First-principles data

## Cd₂GeSiAs₄ (No. 1)
DFT (r2SCAN) results
remark: doubtful: two programs disagree under PBEsol
atomic volume: 25.1 Å3/atom

## zeta-Mn₂N
DFT-PBEsol results
near-Fermi-level density of states (DOS, window half-width ≈ 0.4 eV): 0.931 states/eV per atom
electron spin polarization in an energy window around E_F: 9.34 %
maximum spin magnetic moment on a single atom: 1.664 μ_B
expt.: ordered moment 1.4 μB (ξ-Fe2N type, for Mn, 230 K, neutron diffraction)

## Ta2MoS4Se2 (P-6m2), -3% biaxial strain in the (0001) plane
rev-vdW-DF2 results
atomic volume: 19.2 Å3/atom

## La₄Ni₄Ge₂AsP (No. 44), +1.6% uniaxial deformation along [010]
DFT-PBEsol results
atomic volume: 20.0 Å3/atom